compound; space group; theory; result; experimental value
zinc-blende HgSe; #216; r2SCAN+rVV10; "theoretical density 8.00 g cm⁻³; energy above the convex hull of competing phases 24 meV/atom; E_coh 1.95 eV atom⁻¹; density of states at the Fermi level 0.01 per eV per atom"; density 8.11 g/cm³ (zinc blende), cohesive energy 344 kJ/mol (heats of formation)
CsNaAgSb; #164; r2SCAN+rVV10; "theoretical density 4.98 g cm⁻³; energy above the convex hull of competing phases 82 meV/atom; E_coh 2.35 eV atom⁻¹; density of states at the Fermi level 0.00 per eV per atom"; -
Mg5Cd3Hf4O16; Pm; r2SCAN+rVV10; "theoretical density 7.57 g cm⁻³; energy above the convex hull of competing phases 125 meV/atom; E_coh 5.94 eV atom⁻¹"; -
AlF3; Cmmm; DFT-r2SCAN; "theoretical density 2.53 g cm⁻³; energy above the convex hull of competing phases 32 meV/atom; E_coh 5.40 eV atom⁻¹"; AlF3 (R-3c): density 3.07 g/cm³ (288 to 298 K), cohesive energy 2067.5 kJ/mol (298 K, enthalpy of atomisation at 298.15 K)
Mn3Ni2Si; #227; DFT-r2SCAN; "theoretical density 6.77 g cm⁻³; energy above the convex hull of competing phases -43 meV/atom; E_coh 4.35 eV atom⁻¹; density of states at the Fermi level 0.53 per eV per atom"; -
PrNiAs2; P4/nmm; DFT-PBEsol; "theoretical density 7.55 g cm⁻³; density of states at the Fermi level 0.88 per eV per atom"; -
Cu2GaAlTe4; #31; r2SCAN+rVV10; "theoretical density 5.65 g cm⁻³; energy above the convex hull of competing phases 13 meV/atom; E_coh 3.48 eV atom⁻¹"; -
TeO2; #19; r2SCAN+rVV10; "theoretical density 5.84 g cm⁻³; energy above the convex hull of competing phases -59 meV/atom; E_coh 3.85 eV atom⁻¹"; "TeO2 (P41212): cohesive energy 3.57 eV per atom (heats of formation); TeO2 (α (paratellurite), P41212): density 6 g/cm³ (single crystal)"